Computed values

DFT (r2SCAN) gives W (space group Im-3m) (pulled along [100] under a steady isostatic pressure of 8 GPa, otherwise free to deform, stress and strain zeroed after pressurization) a volume strain εV in tension at ε = 15% of 4.9 % and a volume strain εV in tension at ε = 17.5% of 5.1 %.

DFT (r2SCAN) gives CoSi2 (space group Fm-3m) (fluorite phase, relaxed tensile test along [100], constant confining pressure of 8 GPa, σ and ε referenced to the hydrostatically compressed crystal) (remark: run without spin, though a magnetic state lies lower at the highest stress; past the first instability in r2SCAN) a volume strain εV in tension at ε = 15% of 3.9 %, a volume strain εV in tension at ε = 17.5% of 4.6 %, a volume strain εV in tension at ε = 20% of 5.5 %, a volume strain εV in tension at ε = 22.5% of 6.5 %, a volume strain εV in tension at ε = 25% of 7.6 % and a volume strain εV in tension at ε = 27.5% of 8.8 %.

DFT (r2SCAN) predicts that an ordered alloy formed by replacing 1 out of every 8 Al atoms with B in AlN (space group P63mc) (wurtzite phase, neutral Al7BN8 cell with P3m1 symmetry, sheared on the (10-10) plane in the [-12-10] direction, all other stresses relaxed to zero) has a volume strain εV under 12.6% applied shear strain of -0.1 %.

DFT (r2SCAN) gives GaN (space group P63mc) (wurtzite-type, stretched along [0001] with transverse and shear stresses relaxed to zero) a volume strain εV in tension at ε = 13.4% of 10.5 %, a volume strain εV in tension at ε = 15% of 12.3 % and a volume strain εV in tension at ε = 17.5% of 15.6 %.

DFT (r2SCAN) predicts that AlRu (space group Pm-3m) ((110)[001] shear test under a steady hydrostatic tensile preload of 2 GPa, otherwise free to deform, stress and strain zeroed after preloading) (remark: run without spin, though a magnetic state lies lower at the highest stress) has a volume strain εV under 1.4% applied shear strain of 0.0 %, a volume strain εV under 3.5% applied shear strain of 0.1 %, a volume strain εV under 7% applied shear strain of 0.3 %, a volume strain εV under 10.5% applied shear strain of 0.7 %, a volume strain εV under 14% applied shear strain of 1.3 % and a volume strain εV under 17.5% applied shear strain of 1.9 %.

DFT (r2SCAN) predicts that Ta (space group Im-3m) (pulled along [100] under a steady isostatic pressure of 8 GPa, otherwise free to deform, stress and strain zeroed after pressurization) has a volume strain εV in tension at ε = 15% of 3.9 %, a volume strain εV in tension at ε = 16.5% of 4.2 %, a volume strain εV in tension at ε = 17.5% of 4.4 %, a volume strain εV in tension at ε = 18.1% of 4.4 %, a volume strain εV in tension at ε = 18.8% of 4.4 % and a volume strain εV in tension at ε = 20% of 4.5 %.

DFT (r2SCAN) predicts that Si (space group Fd-3m) (sheared along [11-2] on (111), cell otherwise free to relax) has a volume strain εV under 1.4% applied shear strain of 0.0 %, a volume strain εV under 3.5% applied shear strain of 0.0 %, a volume strain εV under 7% applied shear strain of -0.1 %, a volume strain εV under 10.5% applied shear strain of -0.3 %, a volume strain εV under 14% applied shear strain of -0.6 % and a volume strain εV under 17.5% applied shear strain of -1.0 %.

DFT (r2SCAN) gives TiN (space group Fm-3m) (compressed along the [110] axis, cell otherwise free to relax) a volumetric strain (expansion positive) under 12% compressive strain of -6.6 %, a volumetric strain (expansion positive) under 14% compressive strain of -7.7 %, a volumetric strain (expansion positive) under 16% compressive strain of -8.8 % and a volumetric strain (expansion positive) under 18% compressive strain of -9.6 %.